Calculated properties

## amorphous In$_{3}$GaZn$_{2}$O$_{8}$ capped with amorphous HfO$_{2}$, Ga atom (bonded to 5 O at 1.88 to 2.05 Å; 3.1 Å from the defect's centre; 3.5 Å into the amorphous In3GaZn2O8 from the interface) at an O vacancy with added 2 H (charge +4; 2.1 Å into the amorphous In3GaZn2O8 from the interface) in a stack
r²SCAN ΔSCF on HSE06 geometries results
remark: atoms' shifts narrowly missed their lab check; one small model of the interface; includes a wider rearrangement of the stack; the passivant doesn't stay bonded at the defect
core-level Ga 2p binding-energy shift (relative to the mean line inside the amorphous In3GaZn2O8 without the defect): 0.89 eV

## Si vacancy near the SiO$_{2}$ interface with fully relaxed (001)-oriented Si$_{0.5}$Ge$_{0.5}$, depth 4.9 Å in Si$_{0.5}$Ge$_{0.5}$ from interface 2, site bonded to 2 Ge and 2 Si, E$_{F}$ at VBM of Si$_{0.5}$Ge$_{0.5}$, relative to Si
DFT-r2SCAN results
remark: one site in one model; not checked against measurements
formation energy (charge 0): 2.72 eV

## gaseous InCl2(OH2), name: aquadichloroindium
G0W0@ωB97X-D3(BJ)//ωB97X-D3(BJ) results
remark: not checked against measurements
binding energy of occupied level 13 (counted from the highest, with levels of like energy grouped): 24.2 eV
binding energy of occupied level 14 (counted from the highest, with levels of like energy grouped): 25.4 eV
binding energy of occupied level 15 (counted from the highest, with levels of like energy grouped): 25.4 eV
binding energy of occupied level 16 (counted from the highest, with levels of like energy grouped): 25.4 eV
binding energy of occupied level 17 (counted from the highest, with levels of like energy grouped): 34.1 eV

## B$_{4}$C (boron carbide) [Cm], $\mathrm{Ag_{i}}$, best-case growth conditions for incorporation, μ_Ag = 0 eV with the elemental standard state as zero
r²SCAN with HSE06 band edges results
remark: a lower state may be missing; not checked against measurements
formation energy with Fermi level at valence band top (charge +2): 6.71 eV
formation energy with Fermi level at valence band top (charge +1): 5.77 eV
formation energy with Fermi level at valence band top (charge 0): 8.97 eV
formation energy with Fermi level at valence band top (charge -1): 11.22 eV
formation energy with Fermi level in mid gap: 7.67 eV

## a-In-Zn-O (cation ratio In:Zn = 5:1), In atom (bonded to 6 O; 3.02 Å from the defect) at an O vacancy holding two H (charge 0; as two H on metals; the missing O was bonded to 3 In; nearest metals In at 1.8 Å, In at 2.2 Å, In at 2.3 Å, In at 3.1 Å and In at 3.3 Å)
HSE06 on r²SCAN geometries results
remark: such values missed their lab check, which had only other elements; a learned potential made the glass; includes a lasting rearrangement of the glass
quadrupole coupling C_Q of ¹¹⁵In: -236 MHz

## As-vacancy defect near the interface of pseudomorphically strained In$_{0.5}$Al$_{0.5}$As on In$_{0.5}$Ga$_{0.5}$As(001), In$_{0.5}$Al$_{0.5}$As side of interface 1, d = 2.2 Å, NN = 2 Al + 2 In
DFT-HSE06 results
remark: one site in one model; one charge is only metastable; this method missed its lab check; includes rebonding
vertical level above valence band of In0.5Ga0.5As (charge 0 to -1): 1.14 eV
relaxation energy after the vertical transition (charge 0 to -1): 0.48 eV
vertical level above valence band of In0.5Ga0.5As (charge -1 to 0): 0.13 eV
relaxation energy after the vertical transition (charge -1 to 0): 0.53 eV
mass-weighted displacement ΔQ between the charge states (0/-1): 11.5 amu^½ Å

## amorphous HfO$_{2}$ with 6.7 OH groups/nm², Si atom (in SiH2; bonded to 2 H, and to 2 O of the surface) of reacted SiH2 (turned into H3OSi (with OH from the slab, on O)), surface coverage 0.84 nm⁻²
PBEsol ΔSCF on r²SCAN+rVV10 geometries results
remark: its lab check passed, but had no case like this; one small patch, and a learned potential made the glass; other products may be lower; less sure, as electrons probably drifted into a level that the hole pulls down
core-level Si 2p3/2 binding energy (from the vacuum level of the adsorbate-free surface, calibrated to one measured line): 105.84 eV

## the aqueous conversion of [Ce(CH4N2O)(H2O)7]³⁺ (square antiprismatic, doublet, ligand bound by 1 carbonyl O) to [Ce(CH4N2O)(H2O)8]³⁺ (tricapped trigonal prismatic, doublet, ligand bound by 1 carbonyl O), balanced by liquid water; ligand, in any protonation state: urea
ωB97M-V/SMD//B3LYP-D4 with 12 explicit outer waters and a learned potential's vibrations results
remark: not checked against measurements; unsure by about 10 kJ/mol
standard Gibbs energy change at 25 °C: 20.0 kJ/mol

## TaB$_{2}$ (tantalum diboride) [P6/mmm], bound O–vacancy pair, with the vacancy on the Ta site,, nearest neighbors of O: 2 B
DFT-r2SCAN results
remark: the real crystal is probably full of vacancies, unlike this ideal one; rough, from a coarse k-mesh
relaxation volume: 2.8 Å³

## C diffusion along the coincidence interface of W(001) with TiN(001), matched at 8:9 surface cells, rotated by 45°, TiN strained by -0.2% and -0.2%
DFT-PBEsol results
remark: the same calculation in r2SCAN missed its lab check; an idealized interface
activation energy including any defect formation (along [010]): 1.66 eV
activation energy including any defect formation (along [-100]): 1.66 eV
activation energy in the easiest direction minus the bulk's: 0.09 eV
activation energy in the easiest direction minus the bulk's, plus the segregation energy: -2.45 eV

## clean AlSb (110) facet, reaction In(CH3)3(g) → In(CH3)2* + CH3* (dissociative adsorption; In(CH3)2 goes to the Sb atom and CH3 to the Al atom) at two bonded surface atoms (bare Al and bare Sb), cell cross-section 1.61 nm² parallel to the surface
r²SCAN+rVV10 results
remark: this method missed its lab check on barriers; a lower path may exist; no saddle was found
activation barrier (from the start of the path): 0.00 eV

## clean TiO$_{2}$(110) surface of rutile, reaction ZnEt2 → ZnEt* + Et* (dissociative adsorption), cell cross-section 1.15 nm² parallel to the surface
transition-state theory on r²SCAN+rVV10 results
remark: this method missed its lab check on barriers; sensitive to the slab's thickness
log10 of the rate constant of crossing the barrier in s⁻¹ (from the adsorbed state, 100 °C): 8.9
log10 of the rate constant of crossing the barrier in s⁻¹ (from the adsorbed state, 200 °C): 9.7
log10 of the rate constant of crossing the barrier in s⁻¹ (from the adsorbed state, 300 °C): 10.2
log10 of the rate constant of crossing the barrier in s⁻¹ (from the adsorbed state, 400 °C): 10.5

## rutile SnO2 [P42/mnm], Cu on Sn's site, net spin 2 μB at charge -1 and 1 μB at charge -2
DFT-r2SCAN results
remark: one charge would lose its carrier to a band; this method missed its lab check
transition level above valence band (-1/-2): 2.15 eV
transition level below conduction band (-1/-2): -0.38 eV

## reaction SiH2I2* → SiH2I* + I* on Si-terminated IrSi(011) (axes b < a < c) precovered with 4.4 PF3 per nm², 1.57 nm² of surface per periodic cell
harmonic transition-state theory on RPBE//rev-vdW-DF2 results
remark: an adsorbed state may be short-lived
log10 of the backward rate constant in s⁻¹ (300 °C, per site at unit coverages): -2.4

## Al$_{7}$GaN$_{8}$ [Cm], $\mathrm{Ca_{Al}}$, chemically ordered alloy, 2a site, 4 N neighbors, mean bond length 1.90 Å
r²SCAN with HSE06 band edges + a polaron self-interaction correction results
remark: this method missed its lab check on levels
zero phonon line (electron capture at charge 0): 3.86 eV
relaxation energy (electron capture at charge 0): 0.72 eV
mean phonon energy (electron capture at charge 0): 75 meV
lower bound on the Huang Rhys factor (electron capture at charge 0): 9.6
classical barrier to nonradiative capture (electron capture at charge 0): 3.38 eV
emission width at 300 K (electron capture at charge 0): 0.58 eV

## zinc blende silicon carbide, $\mathrm{Ga_{Si}}$, 3C polytype, charge 0, spin 1/2, about C3v symmetry, nucleus: Si with 4 C at 1.86 to 1.90 Å, 1.86 Å from the atom with the most spin, mean of 3 alike
PBEsol on HSE06 geometries results
remark: the isotropic part lacks core polarization
isotropic ²⁹Si hyperfine coupling a: 9.47 MHz
axial ²⁹Si hyperfine coupling b (A∥ = a + 2b): -0.63 MHz

## Mo on the Al site at the Σ11 (113)[1$\bar{1}$0] symmetric tilt grain boundary in L1_2 Al$_{3}$Sc, Al substitutional site, 2.6 Å off the boundary plane, 1 solute/1.11 nm²
DFT-r2SCAN results
remark: not checked against measurements
segregation energy from a substitutional site in bulk Al3Sc (negative if bound): 0.12 eV

## zinc blende Al$_{0.67}$Sc$_{0.33}$N co-doped with 4.17% Zn and 4.17% Si on the cation sites, no applied stress, one SQS realization with cell contents Al$_{28}$Sc$_{16}$Si$_{2}$Zn$_{2}$N$_{48}$
HSE06 on r²SCAN+rVV10 geometries results
remark: this method missed its lab check
theoretical band gap (counting any defect levels): 3.33 eV

## F diffusion along the bcc W Σ5[001](310) STGB
RPBE results
remark: the same calculation in r2SCAN missed its lab check
energy of the substitutional F above the most stable state of F there: 0.24 eV
energy of the interstitial F above the most stable state of F there: 0.00 eV

## hydroxylated α-Al2O3(0001), with 15.3 bridging OH per nm², band of the rock of CH2 bonded to C and Ru (mixed with the bend of OH bonded to two Al; twist of CH2 bonded to C and Ru; the 3rd highest in wavenumber of 3 such; one mode per cell) at the reacting site after the step Ru(dmbd)(CO)3 → Ru(dmbd)(CO)2* + CO (dmbd = 2,3-dimethylbutadiene), 1.4 nm² cell
r²SCAN+rVV10 results
remark: not checked against measurements; the product may have lower forms
infrared intensity (per cell, field normal to the surface): 2.3 km/mol

## a bilayer of boron phosphide on WSSe (S-W-Se from the bottom) midway between AbA Bc and AbA Ca stacking, sites lettered from the bottom, anions in capitals, strained to a common lattice
optB86b-vdW results
remark: not checked against measurements; sensitive to the choice of valence shells
energy relative to AbA Bc stacking: 30.83 meV per unit cell
interlayer spacing between the facing atomic planes: 3.555 Å

## reaction Co(iPr-amd)2* → Co(CH3CH(CH2)NC(CH3)NCH(CH3)CH3)(iPr-amd)* + H* on Co/Si-terminated CoSi(100) precovered with 0.6 iPr-amd per nm², 1.56 nm² cell, iPr-amd: N,N'-diisopropylacetamidinate
harmonic transition-state theory on rev-vdW-DF2 results
remark: this method missed its lab check on clean surfaces' barriers; an adsorbed state may be short-lived; the barrier may be far too high, as the path may not begin at the reactant's lowest pose; may be too fast, as any rise to the separated fragments isn't counted
log10 of the forward rate constant in s⁻¹ (200 °C): -2.2
log10 of the forward rate constant in s⁻¹ (300 °C): 0.2
log10 of the forward rate constant in s⁻¹ (400 °C): 2.0

## a-In–Ga–Zn–O with cation ratio In:Ga:Zn = 10:1:1, O atom (neighbours Ga at 1.82 Å (which has 4 O), In at 2.08 Å (4 O), In at 2.17 Å (5 O); 2.42 Å from the defect) at an O vacancy (charge +2; the missing O was bonded to 3 In and 1 Ga; nearest metals Ga at 2.2 Å, In at 2.3 Å, In at 2.8 Å and Ga at 3.9 Å)
r²SCAN ΔSCF results
remark: not checked against measurements; a learned potential made the glass; includes a lasting rearrangement of the glass; without the cell's charged background, about 0.2 eV higher per unit of positive charge
core-level O 1s binding-energy shift (relative to its element's mean in the defect-free film): 0.62 eV

## HfZrO4 [Pc], S on O's site, polar orthorhombic phase, Hf and Zr in alternate (001) planes, charge +1, spin 1/2, on the O site with 2 Hf and 1 Zr at a mean 2.11 Å, about C1 symmetry, nucleus: O with 2 Hf at 2.15 to 2.25 Å and 2 Zr at 2.18 to 2.23 Å, 2.88 Å from the atom with the most spin
DD-PBE0 on HSE06 geometries results
remark: this charge is never the stable one
isotropic ¹⁷O hyperfine coupling a: -6.50 MHz
axial ¹⁷O hyperfine coupling b (A∥ = a + 2b): -3.42 MHz
quadrupole coupling eQVzz/h of ¹⁷O: -1.61 MHz
net spin on the atom (in its Voronoi cell): 0.020 electrons